Computed values

antipolar Pbca polymorph of HfO2 co-substituted with aluminum (3.12% of metal sites) and yttrium (3.12% of metal sites) and compensated by oxygen vacancies (1.56% of oxygen sites), stress-free, one quasi-random Hf30AlYO63 cell; PBEsol (remark: not checked against measurements); shortest cell edge in the pseudocubic setting: 4.996 angstrom; intermediate axis length of the pseudocubic unit cell: 5.056 angstrom; long-axis lattice parameter of the pseudocubic cell: 5.212 angstrom
antipolar orthorhombic (Pbca) Hf0.75Zr0.25O2 with Sc on 12.5% of the cation sites and compensating vacancies on 3.12% of the O sites, stress-free, one quasi-random Hf21Zr7Sc4O62 cell; LDA (remark: not checked against measurements); shortest cell edge in the pseudocubic setting: 4.970 angstrom; intermediate axis length of the pseudocubic unit cell: 5.035 angstrom; long-axis lattice parameter of the pseudocubic cell: 5.143 angstrom
Zn-doped tetragonal (P42/nmc) Hf0.5Zr0.5O2 with Zn on 3.12% of cation sites and compensating vacancies on 1.56% of O sites, clamped to the polar phase's (111) plane at +2% biaxial strain, in its own lowest orientation, one quasi-random Zr16Hf15ZnO63 cell; PBEsol (remark: not checked against measurements; the tetragonal cell is distorted, and is tetragonal only on average); shortest cell edge in the pseudocubic setting: 5.080 angstrom; intermediate axis length of the pseudocubic unit cell: 5.102 angstrom; long-axis lattice parameter of the pseudocubic cell: 5.200 angstrom
antipolar o-phase (Pbca) of HfO2 in which N replaces 3.12% of the host anions and charge-balancing vacancies take up 1.56% of the O sublattice, clamped to the polar phase's (001) plane at 0% biaxial strain, in its own lowest orientation, Hf32O61N2 cell; LDA (remark: not checked against measurements); shortest cell edge in the pseudocubic setting: 4.980 angstrom; intermediate axis length of the pseudocubic unit cell: 5.011 angstrom; long-axis lattice parameter of the pseudocubic cell: 5.178 angstrom
antipolar Pbca phase of ZrO2 with Ga and V substituted on 3.12% and 3.12% of the cation sites, respectively, stress-free, one quasi-random Zr30GaVO64 cell; PBEsol (remark: not checked against measurements); shortest cell edge in the pseudocubic setting: 5.007 angstrom; intermediate axis length of the pseudocubic unit cell: 5.059 angstrom; long-axis lattice parameter of the pseudocubic cell: 5.226 angstrom
tetragonal P42/nmc Hf0.5Zr0.5O2 with Mg and W substituting 6.25% and 6.25% of the cations, respectively, stress-free, one quasi-random Hf14Zr14Mg2W2O64 cell; LDA (remark: not checked against measurements; the tetragonal cell is distorted, and is tetragonal only on average); shortest cell edge in the pseudocubic setting: 5.010 angstrom; intermediate axis length of the pseudocubic unit cell: 5.019 angstrom; long-axis lattice parameter of the pseudocubic cell: 5.146 angstrom
Gd-doped tetragonal (P42/nmc) ZrO2 with Gd on 12.5% of cation sites and compensating vacancies on 3.12% of O sites, clamped to the polar phase's (001) plane at +2% biaxial strain, in its own lowest orientation, one quasi-random Zr28Gd4O62 cell; LDA (remark: not checked against measurements; the tetragonal cell is distorted, and is tetragonal only on average); shortest cell edge in the pseudocubic setting: 5.055 angstrom; intermediate axis length of the pseudocubic unit cell: 5.166 angstrom; long-axis lattice parameter of the pseudocubic cell: 5.333 angstrom
monoclinic (P21/c) ZrO2 with Ca on 6.25% of the cation sites and Mo on 6.25% of the cation sites, stress-free, one quasi-random Zr28Ca2Mo2O64 cell; r2SCAN (remark: not checked against measurements); shortest cell edge in the pseudocubic setting: 5.155 angstrom; intermediate axis length of the pseudocubic unit cell: 5.228 angstrom; long-axis lattice parameter of the pseudocubic cell: 5.335 angstrom
antipolar orthorhombic Pbca Hf0.5Zr0.5O2 with a terbium cation fraction of 18.8% and a compensating oxygen-vacancy concentration of 4.69% of O sites, stress-free, one quasi-random Hf13Zr13Tb6O61 cell; LDA (remark: not checked against measurements; the antipolar phase is strongly distorted; a more distorted form of the stress-free antipolar phase is lower); shortest cell edge in the pseudocubic setting: 5.069 angstrom; intermediate axis length of the pseudocubic unit cell: 5.091 angstrom; long-axis lattice parameter of the pseudocubic cell: 5.175 angstrom
charge-compensated Y-doped HfO2, space group Pbcn (No. 60), 6.25% cation-site doping, 1.56% of O sites vacant, clamped to the polar phase's (111) plane at +3% biaxial strain, in its own lowest orientation, one quasi-random Hf30Y2O63 cell; r2SCAN+rVV10 (remark: not checked against measurements); shortest cell edge in the pseudocubic setting: 5.047 angstrom; intermediate axis length of the pseudocubic unit cell: 5.212 angstrom; long-axis lattice parameter of the pseudocubic cell: 5.538 angstrom
Hf0.5Zr0.5O2:Sc,V (9.38 and 9.38 cat%, respectively) in the monoclinic P21/c phase, stress-free, one quasi-random Hf13Zr13Sc3V3O64 cell; HSE06 (remark: not checked against measurements); shortest cell edge in the pseudocubic setting: 5.106 angstrom; intermediate axis length of the pseudocubic unit cell: 5.128 angstrom; long-axis lattice parameter of the pseudocubic cell: 5.342 angstrom
antipolar Pbca phase of HfO2 with Sr and Nb substituted on 3.12% and 6.25% of the cation sites, respectively, stress-free, one quasi-random Hf29Nb2SrO64 cell; r2SCAN (remark: not checked against measurements); shortest cell edge in the pseudocubic setting: 5.015 angstrom; intermediate axis length of the pseudocubic unit cell: 5.075 angstrom; long-axis lattice parameter of the pseudocubic cell: 5.237 angstrom
antipolar orthorhombic Hf0.5Zr0.5O2 (Pbca) with 3.12% of the cations replaced by La and 1.56% of the anions by H, stress-free, one quasi-random Zr16Hf15LaO63H cell; r2SCAN (remark: not checked against measurements); shortest cell edge in the pseudocubic setting: 5.045 angstrom; intermediate axis length of the pseudocubic unit cell: 5.100 angstrom; long-axis lattice parameter of the pseudocubic cell: 5.260 angstrom
Sc,Mo:Hf0.5Zr0.5O2, orthorhombic Pbcn, 12.5% Sc + 6.25% Mo on cation sites, stress-free, one quasi-random Hf13Zr13Sc4Mo2O64 cell; PBEsol (remark: not checked against measurements); shortest cell edge in the pseudocubic setting: 4.916 angstrom; intermediate axis length of the pseudocubic unit cell: 5.185 angstrom; long-axis lattice parameter of the pseudocubic cell: 5.700 angstrom
O-deficient Sr-doped monoclinic Hf0.5Zr0.5O2 (P21/c), 3.12% of cations replaced by Sr, 1.56% of O sites vacant to balance the dopant and 1.56% more vacant and uncompensated, stress-free, one quasi-random Zr16Hf15SrO62 cell; LDA (remark: not checked against measurements); shortest cell edge in the pseudocubic setting: 5.069 angstrom; intermediate axis length of the pseudocubic unit cell: 5.173 angstrom; long-axis lattice parameter of the pseudocubic cell: 5.225 angstrom
Gd-substituted polar orthorhombic HfO2 with Gd on 6.25% of cation sites and 1.56% of the O sites vacant to compensate it, clamped to the polar phase's (111) plane at -2% biaxial strain, in its own lowest orientation, one quasi-random Hf30Gd2O63 cell; PBEsol (remark: not checked against measurements); shortest cell edge in the pseudocubic setting: 5.013 angstrom; intermediate axis length of the pseudocubic unit cell: 5.045 angstrom; long-axis lattice parameter of the pseudocubic cell: 5.198 angstrom
monoclinic Hf0.5Zr0.5O2 of space group P21/c doped with Al (3.12% of cation sites) and Gd (3.12% of cation sites), compensated by vacancies on 1.56% of O sites, stress-free, one quasi-random Hf15Zr15AlGdO63 cell; r2SCAN (remark: not checked against measurements); shortest cell edge in the pseudocubic setting: 5.146 angstrom; intermediate axis length of the pseudocubic unit cell: 5.201 angstrom; long-axis lattice parameter of the pseudocubic cell: 5.299 angstrom
antipolar orthorhombic Pbca Hf0.75Zr0.25O2 with 6.25% uncompensated O vacancies on the O sites, stress-free, one quasi-random Hf24Zr8O60 cell; PBEsol (remark: not checked against measurements); shortest cell edge in the pseudocubic setting: 4.998 angstrom; intermediate axis length of the pseudocubic unit cell: 5.019 angstrom; long-axis lattice parameter of the pseudocubic cell: 5.221 angstrom
Sc-substituted polar orthorhombic HfO2 with Sc on 6.25% of cation sites and 1.56% of the O sites vacant to compensate it, clamped to the polar phase's (111) plane at -1% biaxial strain, in its own lowest orientation, one quasi-random Hf30Sc2O63 cell; PBEsol (remark: not checked against measurements); shortest cell edge in the pseudocubic setting: 5.005 angstrom; intermediate axis length of the pseudocubic unit cell: 5.037 angstrom; long-axis lattice parameter of the pseudocubic cell: 5.196 angstrom
antipolar orthorhombic Pbca ZrO2 with 1.56% uncompensated O vacancies on the O sites, clamped to the polar phase's (111) plane at -2% biaxial strain, in its own lowest orientation, Zr32O63 cell; r2SCAN (remark: not checked against measurements); shortest cell edge in the pseudocubic setting: 5.016 angstrom; intermediate axis length of the pseudocubic unit cell: 5.053 angstrom; long-axis lattice parameter of the pseudocubic cell: 5.233 angstrom
La-doped tetragonal (P42/nmc) HfO2 with La on 6.25% of cation sites and compensating vacancies on 1.56% of O sites, clamped to the polar phase's (111) plane at +3% biaxial strain, in its own lowest orientation, one quasi-random Hf30La2O63 cell; PBEsol (remark: not checked against measurements; the tetragonal cell is distorted, and is tetragonal only on average); shortest cell edge in the pseudocubic setting: 5.141 angstrom; intermediate axis length of the pseudocubic unit cell: 5.150 angstrom; long-axis lattice parameter of the pseudocubic cell: 5.229 angstrom
Hf0.5Zr0.5O2 in space group Pca2₁ (No. 29), clamped to the polar phase's (101) plane at +1% biaxial strain, in its own lowest orientation, one quasi-random Hf16Zr16O64 cell; r2SCAN (remark: not checked against measurements); shortest cell edge in the pseudocubic setting: 5.064 angstrom; intermediate axis length of the pseudocubic unit cell: 5.101 angstrom; long-axis lattice parameter of the pseudocubic cell: 5.290 angstrom
antipolar orthorhombic Pbca Hf0.5Zr0.5O2 with a barium cation fraction of 6.25% and a compensating oxygen-vacancy concentration of 3.12% of O sites, clamped to the polar phase's (001) plane at 0% biaxial strain, in its own lowest orientation, one quasi-random Hf15Zr15Ba2O62 cell; r2SCAN (remark: not checked against measurements); shortest cell edge in the pseudocubic setting: 5.051 angstrom; intermediate axis length of the pseudocubic unit cell: 5.134 angstrom; long-axis lattice parameter of the pseudocubic cell: 5.313 angstrom
Ba-substituted polar orthorhombic HfO2 with Ba on 6.25% of cation sites and 3.12% of the O sites vacant to compensate it, clamped to the polar phase's (111) plane at 0% biaxial strain, in its own lowest orientation, one quasi-random Hf30Ba2O62 cell; r2SCAN+rVV10 (remark: not checked against measurements); shortest cell edge in the pseudocubic setting: 5.011 angstrom; intermediate axis length of the pseudocubic unit cell: 5.101 angstrom; long-axis lattice parameter of the pseudocubic cell: 5.280 angstrom